Computed values

[r²SCAN on HSE06 geometries] wurtzite AlN in P63mc, Os on Al's site, charge +3, spin 1, about C3v symmetry, nucleus: Al with 4 N at 1.85 to 2.00 Å, 3.21 Å from the atom with the most spin, mean of 6 alike (remark: the isotropic part lacks core polarization): isotropic hyperfine parameter a for ²⁷Al = 6.78 MHz, ²⁷Al anisotropic hyperfine constant b (A∥ = a + 2b) = 1.39 MHz